Calculated properties

Q: What does MACE-MPA-0 (machine-learned potential) give for GeIn$_2$MgO$_6$ [P$\bar{6}$m2]?
A: The lowest optical phonon at the zone centre (negative if imaginary) is 65.18 cm⁻¹.

Q: What does PBE0 give for GdO$_3$Y [P3m1] (remark: doubtful: the step to a band edge, which was taken from another method's bands, may not hold here)?
A: The computed band gap is 6.5 eV.

Task: estimate the GFN1-xTB (tight binding) result for R8 Ge [R-3].
Answer: density of states within about 0.2 eV of the Fermi level 0.089 states/eV per atom and energy relative to the lonsdaleite structure 147.1 meV/atom

Q: What does PBE give for ZrTaSi2 [Pmm2] (on the lattice of TiTaSi2)?
A: The mean distance to the nearest neighbour is 2.594 Å and the mean distance from the Zr site to its 12 nearest neighbours is 2.817 Å.

Q: What does PBEsol give for C$_2$SiTi [P6$_3$mc]?
A: The formation energy is -0.1 eV/atom.

Q: What does PET-OMAD-S (machine-learned potential) give for NbOS [Cmmm] (external pressure of 6 GPa)?
A: The volume is 15 Å³/atom.

Q: What does PBE give for O$_9$Pb$_3$Ti$_2$Zr [P4mm] (+1.6% uniaxial deformation along [001])?
A: The computed band gap is 1.9 eV.

Task: estimate the PBE result for CaPbS$_2$ [R$\bar{3}$m].
Answer: electron effective mass 0.27 m_e